DFT-PBEsol predicts that BiSb (F$\bar{4}$3m) has a ΔE$_{f}$ of 0.32 eV/atom.

SevenNet-l3i5 (machine-learned potential) gives AcH$_{2}$ (Fm$\bar{3}$m) (-2.25% [111] uniaxial strain, lateral dimensions fixed) a lowest q = 0 optical phonon frequency ν$_{opt}$ (minus sign if imaginary) of 721.2 cm⁻¹.

SCAN predicts that SnGeSiN$_{4}$ (P2$_{1}$/m) (-3% (001) biaxial strain) has a calculated lowest direct bandgap of 2.313 eV.

DFT-PBEsol gives HfSnGe$_{2}$O$_{8}$ (P2/m) a lattice constant a of 4.621 Å, a unit-cell parameter b of 3.052 Å, a cell length c of 9.241 Å, a mass density of 7.270 g/cc, a mean distance to the closest neighbouring atom of 1.932 Å and a conventional unit cell angle β of 91.04 degrees.